First-principles data

crystal; space group; case; theory; remark; result
amorphous In2O3; -; "In atom (bonded to 6 O; 3.72 Å from the defect) at an O vacancy (charge 0; the missing O was bonded to 4 In; nearest metals In at 1.8 Å, In at 2.0 Å, In at 2.6 Å, In at 3.0 Å and In at 3.7 Å)"; HSE06 on r2SCAN geometries; "such values missed their lab check, which had only other elements; a learned potential made the glass; it may ionize in a larger cell"; indium-115 quadrupolar coupling C_Q 169 MHz
gas-phase PtCl2(CO)2 + Al(CH3)3 ligand-exchange product complex before dissociation into Pt(CH3)Cl(CO)2 and Al(CH3)2Cl; -; singlet; ωB97X-D3(BJ); -; "Al–Cl distance (bond formed in the reaction) 2.18 angstrom; aluminum-chlorine bond order from Mayer analysis for the bond that the reaction forms 0.90"
B2 AgSc; -; averaged over orientations, single crystal with fully diffuse surfaces; r2SCAN + a Boltzmann size-effect model; "not checked against measurements; its bulk resistivity comes from a calculation that missed its lab check"; "thin-film resistivity at 295 K and 5 nm thickness 29.3 micro-ohm cm; thin-film resistivity at 295 K and 10 nm thickness 23.9 micro-ohm cm; thin-film resistivity at 295 K and 20 nm thickness 21.4 micro-ohm cm; thin-film resistivity at 295 K and 50 nm thickness 20.0 micro-ohm cm"
the reaction Ni(NO)* → Ni* + NO* on Ni/Si-terminated NiSi(111); -; -; RPBE//rev-vdW-DF2; this method puts whole depositions too far uphill; reaction energy with each species adsorbed separately -0.19 eV
Co2LaB2; I4/mmm; r2SCAN structure; LAK; -; "a-axis ρ₀λ figure of merit in the constant-mean-free-path approximation 16.7 ×10⁻¹⁶ Ω m²; resistivity–mean free path product for transport along c, constant-λ approximation 12.5 ×10⁻¹⁶ Ω m²; ρ×λ figure of merit (constant mean free path, from the isotropic average of the conductivity tensor) 15.0 ×10⁻¹⁶ Ω m²"
tetragonal (P42/nmc) phase of Hf0.5Zr0.5O2 doped with Lu on 18.8% of cation sites, with 4.69% of the O sites vacant for charge compensation; -; stress-free, one quasi-random Hf13Zr13Lu6O61 cell; PBEsol; "the same calculation in r2SCAN+rVV10 missed its lab check; the tetragonal cell is distorted, and is tetragonal only on average; nearer to cubic than to tetragonal"; "mean static dielectric constant at fixed strain 33.6; lowest principal low-frequency permittivity at constant strain, electronic plus ionic 29.5; second-largest principal static permittivity at constant strain 31.1; largest principal static dielectric constant at fixed strain 40.2"
aqueous conversion of [HfCl(OH)(H2O)6]²⁺ (dodecahedral, singlet) to [HfCl(OH)(H2O)4]²⁺ (octahedral, singlet); -; balanced by liquid water; LC-ωPBE-D3(BJ)/SMD//B3LYP-D4 with no outer waters; not checked against measurements; standard Gibbs energy change at 25 °C -3.8 kJ/mol
W(110) with adsorbed CH2CO; -; -; detailed balance with unit sticking on optB88-vdW//rev-vdW-DF2; the same calculation in rev-vdW-DF2 missed its lab check on binding energies; "log10(k_d/s⁻¹) for desorption at 200 °C -12.5; log10(k_d/s⁻¹) for desorption at 300 °C -7.2; log10(k_d/s⁻¹) for desorption at 400 °C -3.5"
reaction MoCp(CO)2* → MoCp(CO)* + CO* on Mo(110); -; -; RPBE//rev-vdW-DF2; "this method puts whole depositions too far uphill; close to its periodic image, so may depend on the cell's size"; reaction energy with each species adsorbed separately 1.12 eV
cobalt (Co); Fm-3m; bound vacancy–oxygen pair, ferromagnetic, vacancies in equilibrium, under 1 bar each of H2O and H2, if no compound forms; RPBE; not checked against measurements; "base-10 logarithm of the solid solubility of oxygen at 100 °C in atoms per matrix atom -42.5; base-10 logarithm of the solid solubility of oxygen at 400 °C in atoms per matrix atom -24.0; base-10 logarithm of the solid solubility of oxygen at 800 °C in atoms per matrix atom -15.3"
the reaction C2H2* → 2 CH* on Al/Ni-terminated NiAl(110); -; -; harmonic transition-state theory on rev-vdW-DF2; this method missed its lab check on barriers; "log10 of the rate constant of the forward reaction in s⁻¹ at 200 °C -2.1; log10 of the rate constant of the forward reaction in s⁻¹ at 300 °C 0.6; log10 of the rate constant of the forward reaction in s⁻¹ at 400 °C 2.5; log10 of the site-normalized backward rate constant in s⁻¹ at unit coverages, 300 °C 4.4; log10 of the reaction probability per gas-surface collision at 300 °C 0.0"
P42/nmc-phase HfO2 with 6.25% Y cation substitution, charge-compensated by vacancies on 1.56% of O sites, plus uncompensated vacancies on another 1.56% of O sites; -; stress-free, one quasi-random Hf30Y2O62 cell; r2SCAN; "the same calculation in r2SCAN+rVV10 missed its lab check; the tetragonal cell is distorted, and is tetragonal only on average"; energy relative to the polar o-phase (Pca2_1) 30.2 meV per formula unit
gas-phase electron-impact dissociative ionization e + WH2F4 → WH2F3⁺ + F + 2e; -; -; PBE0-D3(BJ)//ωB97X-D3(BJ); not checked against measurements; 0 K thermochemical threshold energy 13.35 eV
w-ZnO with a 180° domain wall on (10-10); -; the zigzag inversion boundary IDB*, at +3% biaxial strain across the polar axis; LDA on r2SCAN+rVV10 geometries; not checked against measurements; "domain wall energy 150.3 mJ/m²; E_a for one-step motion of the whole domain wall, per unit area 159.0 mJ/m²"
amorphous In-Ga-Zn oxide (In:Ga:Zn = 5:1:6); -; "O atom (bonded to 3 In and 1 Zn; 3.23 Å from the defect) at an O vacancy holding one H (charge -1; as H on metal; the missing O was bonded to 2 In and 2 Zn; nearest metals Zn at 1.9 Å, In at 2.1 Å, In at 2.1 Å, Zn at 2.5 Å and In at 3.2 Å)"; LAK on r2SCAN geometries; "such values missed their lab check; a learned potential made the glass; it may ionize in a larger cell; metals trap two of the electrons, and in HSE06 such forms are almost never as stable as charge +1"; oxygen-17 quadrupolar coupling C_Q -2.10 MHz
electron-induced dipolar dissociation of gaseous SbFBr into F⁻ and SbBr⁺; -; -; r2SCAN-D4//ωB97X-D3(BJ); not checked against measurements; 0 K thermochemical threshold energy 9.36 eV
a free-standing (001) film of 6 cation layers cut from polar orthorhombic (Pca21) Hf0.5Zr0.5O2; -; polar axis c, Hf and Zr in alternate planes, 1×2 cell, with 2 × (OH⁻ added on the positive face and H⁺ added on the negative face), doped with 1 Sr for Hf and 1 O vacancy per 53 Å² cell, dopants in the outermost cation layer at the polarization's negative face; LDA on r2SCAN+rVV10 geometries; "the same calculation in r2SCAN+rVV10 missed its lab check; the doped film is only metastable with the dopants in the middle"; segregation energy from the film's middle (negative if favorable) -1.600 eV per Sr
glassy InGaZnO4; -; "H atom (neighbours Zn at 1.97 Å (which has 4 O); nearest O at 2.06 and 2.45 Å) with the most spin in its sphere at interstitial H (charge 0; as H on metal; nearest metals Zn at 2.0 Å, Ga at 2.5 Å, Zn at 2.6 Å, Ga at 2.8 Å and Ga at 3.2 Å)"; LAK on r2SCAN geometries; "a learned potential made the glass; the structure isn't a minimum in HSE06; this form is never the stable one in HSE06"; s-orbital spin population in the atom's PAW sphere 0.295 electrons
hydroxylated β-Ga2O3(010) surface with 5.8 terminal and 5.8 bridging OH groups per nm²; -; "Hf atom (in C6H18HfN3; bonded to 3 N, and to 4 O of the surface) of the adsorbed product of the step O-H* + Hf(NMe2)4 → O-Hf(NMe2)3* + HNMe2, coverage 0.73 per nm²"; HSE06 ΔSCF on r2SCAN+rVV10 geometries; "its lab check passed, but had no case like this; its calibration, in a metal, may not carry over; the product may have lower forms; less sure for a transition metal in a compound"; Hf 4f7/2 core ionization energy (relative to the vacuum level of the surface with no adsorbate, calibrated using one experimental peak) 20.51 eV
sinoite (disilicon dinitride oxide); -; oxygen divacancy, charge -1, spin 1/2, about Cs symmetry, nucleus: Si with 1 O at 1.64 Å and 3 N at 1.72 to 1.74 Å, 3.07 Å from the atom with the most spin, mean of 2 alike; HSE06; the isotropic part lacks core polarization; "²⁹Si HFC A_xx (principal value of smallest magnitude) -14.8 MHz; ²⁹Si A-tensor principal component of second-largest magnitude -14.9 MHz; largest-magnitude principal value of the ²⁹Si hyperfine tensor -16.8 MHz"
atomic O adsorbed on Ru/Si-terminated CsCl-type RuSi(110) precovered with 13.4 O per nm²; -; 0.97 nm² cell; rev-vdW-DF2; "the surface itself rearranges; the layer rearranges into a lower form than its reference; may include a further rebuilding of the surface"; "net Bader charge of the adsorbate -1.52 e; work-function difference between the surface with and without the adsorbate 0.11 eV; largest harmonic frequency of the adsorbed species 627 cm^-1"
tetragonal (P42/nmc) phase of HfO2 doped with Er on 6.25% of cation sites, with 1.56% of the O sites vacant for charge compensation; -; clamped to the polar phase's (001) plane at -2% biaxial strain, in its own lowest orientation, one quasi-random Hf30Er2O63 cell; r2SCAN+rVV10; this method missed its lab check; "mean static dielectric constant at fixed strain 38.3; static ε^S_33 in the film frame, with the fourfold axis in the film plane 48.5; lowest principal low-frequency permittivity at constant strain, electronic plus ionic 19.7; second-largest principal static permittivity at constant strain 40.3; largest principal static dielectric constant at fixed strain 54.9"
amorphous TiO2 film surface with an areal OH density of 4.1/nm²; -; "reaction [C2H3O2]* + MoCl5 → Cl* + [C2H3O2]MoCl4* at a full inhibitor layer of acetic acid (bound by AcOH + OH* → C2H3O2* + H2O; 4.1 per nm²), less one molecule per cell,, 1.46 nm² cell, gas at 10 Pa"; transition-state theory on r2SCAN+rVV10; "not checked against measurements; an unconfirmed saddle; one patch of a glass that a learned potential made; other bonds change too; with estimated vibrations"; "log10 of the first-order pre-exponential factor for reaction of the adsorbed species in s⁻¹ at 400 °C 13.2; log10 of the forward rate constant from the adsorbed state (s⁻¹) at 400 °C 4.4"
amorphous 1:3:2 indium-gallium-zinc oxide; -; "H atom (neighbours Ga at 1.70 Å (which has 4 O), Zn at 1.85 Å (4 O); nearest O at 2.45 and 2.52 Å) at an O vacancy holding one H (charge -1; as H on metal; the missing O was bonded to 3 Ga and 1 Zn; nearest metals Ga at 2.0 Å, Ga at 2.2 Å, Ga at 2.4 Å, Zn at 2.4 Å and Ga at 3.0 Å)"; LAK on r2SCAN geometries; "such values missed their lab check, which had only other elements; a learned potential made the glass; it may ionize in a larger cell; metals trap two of the electrons, and in HSE06 such forms are almost never as stable as charge +1; includes a lasting rearrangement of the glass"; "²H quadrupolar coupling constant (C_Q) 0.041 MHz; asymmetry η_Q of the quadrupole coupling tensor 0.81"